First-principles data

DFT-PBEsol gives Ir1 Ru2 (space group I4/mmm) (keeping the IrPt2 lattice) an electronic density of states near the Fermi level (within about 0.2 eV) of 1.065 states/eV per atom, a mean Fermi speed of 5.291 10⁵ m/s, a direction-averaged ωp of 8.545 eV, a ħω_p,ab of 8.844 eV, a c-axis Drude plasma frequency of 7.912 eV and a mean ρ0 × λ over crystal directions of 4.741 10⁻¹⁶ Ω m².

DFT (LDA) gives As2 Fe3 (space group P-3m1) (keeping the Ru3As2 lattice) an electronic density of states near the Fermi level (within about 0.2 eV) of 1.295 states/eV per atom, a spin polarisation in the vicinity of the Fermi level of -40.18 % and a highest spin magnetic moment among all atomic sites of 1.818 Bohr magnetons.